formula & symmetry & case & method & remark & result \\
\hline
AlRu₄Ta₃ & R-3m & (11-20) surface plane, thickness t = 10.9 Å & optB88-vdW & - & DOS near EF (about ±0.2 eV) 0.558 states/eV per atom \\
Cs5CuBi2 & R-3m & (10-10) surface, 5.6 Å film & r²SCAN & - & nearest-neighbor distance averaged over all atoms 3.277 angstrom; slab thickness between the outermost nuclei 7.643 angstrom; shortest interatomic distance d_min 2.553 angstrom \\
delafossite GaCuO₂ & - & rhenium at the gallium position (Re_Ga), with 25% rhenium & TM & doubtful: the moment doesn't fit the electron count, so bands are partly filled on this k-mesh & M_tot per cell 2.139 μB; maximum site-projected spin moment 1.818 μB \\
PtGeSe & Pca21 & - & HSE06 & - & calculated VBM–CBM gap 0.92 eV \\
MnSn₂Te₄ & C2/m & - & HSE06 & doubtful: it includes the strain energy of another functional's geometry & ΔHf -0.25 eV atom⁻¹ \\
Bi₂Rh₃Se₂ & C2/m & phosphorus at the selenium position (P_Se), substitution level 1/8 & PBEsol & - & substitution energy 0.12 eV \\
RhScSi₃ & Cmmm & (100) surface plane, thickness t = 5.9 Å & HSE06 & - & work function φ 4.63 eV \\
Ga₂Cu₄ZrSc & P-6m2 & (11-20) surface plane, thickness t = 10.4 Å & r²SCAN & - & DOS near EF (about ±0.2 eV) 0.612 states/eV per atom \\
GaIn₂BAs₄ & Pmm2 & neutral arsenic-on-indium antisite defect (As_In), 32-atom simulation cell, with respect to the elemental phases & PBEsol & - & defect formation energy 1.38 eV \\
InAuNb & P6₃/mmc & - & PBEsol & - & cell volume per atom 18.3 Å³ per atom \\
Y₄SiGeS₂ & I-4m2 & - & MACE-MPA-0 (machine-learned potential) & - & G_VRH 45.72 GPa; polycrystalline Young's modulus (Hill) 114.1 GPa; elastic modulus C11 186.8 GPa; elastic modulus C12 22.66 GPa; elastic modulus C13 20.39 GPa; elastic modulus C33 177.3 GPa \\
Pt₆Ge₃Si & C2/m & gold at the platinum position (Au_Pt) (next to 3 Ge, 5 Pt and 2 Si), substitution level 1/18 & PBEsol & - & DOS near EF (about ±0.4 eV) 0.340 states/eV per atom \\